DFT results

- ScPtGe (space group Pnma): r2SCAN+rVV10 bulk modulus B 152 GPa
- Bi4P2Te3 (space group P-3m1): hybrid DFT (HSE06) theoretical min. direct gap 0.39 eV, theoretical fundamental gap including spin–orbit effects 0.06 eV